Ca2Al2S5 (P-3m1, #164) by HSE06+D3 => calculated energy band gap 2.72 eV
Hf3Pd (Pm-3n, #223) by AM05 => calculated energy band gap 0.00 eV
LuAlB2O6 (R-3, #148), under biaxial strain of +2.4% in the (0001) plane by DD-r²SCANH => calculated energy band gap 9.14 eV
SnTe2 (P63mc), -3% biaxial strain in the (0001) plane by DFT-HSE06 => calculated energy band gap 0.00 eV
Ba2MgB2O6 (R-3m, #166) by HSE06@PBE => calculated energy band gap 6.66 eV
CaCdPH (P63mc, #186), lattice fixed to that of CaMgPH by DFT-HSE06 => calculated energy band gap 1.84 eV
Pb2BiTaO6 (P4/mmm, #123), pressure: 6 GPa by DFT-r2SCAN => calculated energy band gap 0.00 eV
MoPt2-type VNi2, ε_biax = +3.6% in the (001) plane, all other strains zero by DFT-HSE06 => calculated energy band gap 0.00 eV
Na2LiSbS4 (C2, #5) by GW (G0W0 from r²SCAN) (remark: doubtful: the cells may differ in a second way, such as a distortion that only some of them made, so their differences needn't come from the stated change) => calculated energy band gap 2.88 eV
Li2Lu2Pd2SiGe (R3m, #160) by DFT-r2SCAN => calculated energy band gap 0.54 eV
Ba2PdS (R-3m), on the lattice of Ba2PdSe by M05 => calculated energy band gap 1.78 eV
Tl2CdPbS4 (P4/nbm, #125) by DFT-PBEsol => calculated energy band gap 0.00 eV